Within ωB97M-V/SMD//B3LYP-D4, the aqueous cleavage of the Al-N bond of Al(OH)2(H2O)-NHAl(OH)2(H2O) (a cluster model of AlN) by acid hydrolysis with H3O⁺ (3 further explicit waters, etchant at 1 mol/L, hydrolysis) (remark: this method missed its lab check; includes the metal's uptake of water; the metal may hold too few waters; forms with a further bridge, which can be much lower, were left out) is found to have a Gibbs free energy of the reactant complex relative to the separated reactants at 25 °C of -28.6 kJ/mol, a Gibbs energy of the activated complex for aluminum–nitrogen bond rupture minus that of the isolated reactants at 25 °C of 33.4 kJ/mol and a ΔG of the product complex vs. separated reactants (25 °C) of -60.5 kJ/mol.
the aqueous cleavage of the Si-C bond of Si(OH)3-CH=CH2 (a cluster model of a low-k film, as made or after a plasma) by HF2⁻ (3 further explicit waters, etchant at 1 mol/L, associative path) was studied in DLPNO-CCSD(T)/CBS//B3LYP-D4 plus ωB97M-V/SMD solvation (remark: this method missed its lab check), where its Gibbs free energy of the reactant complex relative to the separated reactants at 25 °C equals 12.1 kJ/mol, its activation free energy from the separated reactants to the first transition state (Si–F bond formation) at 25 °C equals 62.2 kJ/mol, its ΔG<sub>IM</sub> relative to the sum of the isolated reactants (adduct intermediate, T = 25 °C) equals 33.9 kJ/mol, its relative free energy of TS2 at 25 °C (Si-C cleavage and H transfer, separated reactants taken as zero) equals 123.5 kJ/mol and its ΔG of the product complex vs. separated reactants (25 °C) equals -92.6 kJ/mol.
Within ωB97M-V/C-PCM//B3LYP-D4, the oxidation of the Si-Sn bond in the SiGeSn cluster model SiH<sub>2</sub>(OH)-SnH<sub>3</sub> by aqueous peracetic acid (explicit solvation by 3 extra waters, 1 molar etchant, oxidation in more than one elementary step) (remark: this method missed its lab check) is found to have a Gibbs free energy of the reactant complex relative to the separated reactants at 25 °C of 19.1 kJ/mol, a relative Gibbs free energy of TS1 (Si-O bond forming and 2 H transfers, 25 °C, separated reactants set to zero) of 77.4 kJ/mol, a ΔG<sub>IM</sub> relative to the sum of the isolated reactants (adduct intermediate, T = 25 °C) of 67.1 kJ/mol, a relative Gibbs energy of TS2 at 25 °C (forming Sn–O, breaking Si–Sn and O–O, transferring H, separated reactants = 0) of 85.1 kJ/mol and a ΔG of the product complex vs. separated reactants (25 °C) of -436.4 kJ/mol.
Within ωB97M-V/SMD//B3LYP-D4, the splitting of the germanium–hydrogen bond of Ge(SiH<sub>3</sub>)<sub>3</sub>–H (a cluster mimicking SiGe) by HF dissolved in water (direct mechanism with no adduct intermediate, 3 additional explicit waters, etchant concentration 1 mol/L) (remark: this method missed its lab check) is found to have a Gibbs free energy of the reactant complex relative to the separated reactants at 25 °C of 32.1 kJ/mol, a ΔG‡ vs. separated reactants (Ge–F formation, Ge–H cleavage, H transfer, 25 °C) of 149.2 kJ/mol and a ΔG of the product complex vs. separated reactants (25 °C) of 25.2 kJ/mol.
the aqueous cleavage of the Si-Cl bond of SiH(SiH3)2-Cl (a cluster model of silicon after a halogen's etch) by F⁻ (3 further explicit waters, etchant at 1 mol/L, associative path) was studied in r2SCAN-D4/SMD//B3LYP-D4 (remark: this method missed its lab check), where its Gibbs free energy of the reactant complex relative to the separated reactants at 25 °C equals 32.4 kJ/mol, its ΔG<sub>IM</sub> relative to the sum of the isolated reactants (adduct intermediate, T = 25 °C) equals -25.5 kJ/mol and its ΔG of the product complex vs. separated reactants (25 °C) equals -30.9 kJ/mol.
Within ωB97M-V/SMD//B3LYP-D4, the aqueous reaction of the NH<sub>2</sub>O⁻ ion with B(OH)<sub>2</sub>-OSi(OH)<sub>3</sub> (a model cluster for borosilicate glass) that breaks the B–O bond (with 3 extra explicit water molecules and 1 M etchant, via an associative route) (remark: this method missed its lab check) is found to have a Gibbs free energy of the reactant complex relative to the separated reactants at 25 °C of -38.5 kJ/mol, an activation free energy from the separated reactants to the first transition state (B–O bond formation) at 25 °C of -5.6 kJ/mol, a ΔG<sub>IM</sub> relative to the sum of the isolated reactants (adduct intermediate, T = 25 °C) of -46.5 kJ/mol, a relative free energy of TS2 at 25 °C (B-O cleavage, separated reactants taken as zero) of -1.3 kJ/mol and a ΔG of the product complex vs. separated reactants (25 °C) of -9.5 kJ/mol.
Within r2SCAN-D4/SMD//B3LYP-D4, the aqueous cleavage of the Si-C bond of Si(CH2SiH3)(OH)2-CH2SiH3 (a cluster model of SiC or SiCO) by HF2⁻ (3 further explicit waters, etchant at 1 mol/L, associative path) (remark: this method missed its lab check) is found to have a Gibbs free energy of the reactant complex relative to the separated reactants at 25 °C of 5.8 kJ/mol, an activation free energy from the separated reactants to the first transition state (Si–F bond formation) at 25 °C of 70.6 kJ/mol, a ΔG<sub>IM</sub> relative to the sum of the isolated reactants (adduct intermediate, T = 25 °C) of 47.9 kJ/mol, a Gibbs energy at 25 °C of the second activated complex (Si–C bond scission and 3 hydrogen transfers) taking the separated reactants as zero of 135.5 kJ/mol and a ΔG of the product complex vs. separated reactants (25 °C) of -92.8 kJ/mol.
the aqueous cleavage of the Si-O bond of SiF3-OSi(CH3)3 (a cluster model of a silylated oxide or low-k film) by HF (with 3 extra explicit water molecules and 1 M etchant, via an associative route) was studied in ωB97M-V/C-PCM//B3LYP-D4 (remark: this method missed its lab check), where its Gibbs free energy of the reactant complex relative to the separated reactants at 25 °C equals 37.7 kJ/mol, its relative Gibbs free energy of TS1 (Si-F bond forming and 2 H transfers, 25 °C, separated reactants set to zero) equals 50.3 kJ/mol, its free energy of intermediate 1 (adduct) at 25 °C with respect to the separated reactants equals 32.7 kJ/mol, its ΔG(TS2) vs. separated reactants (Si–O formation, 2 H transfers, 25 °C) equals 47.5 kJ/mol, its ΔG(separated reactants → adduct Int2) at 25 °C equals 13.6 kJ/mol and its Gibbs energy of the third activated complex (breaking of the Si-O bond and transfer of H) minus that of the separated reactants at 25 °C equals 62.0 kJ/mol.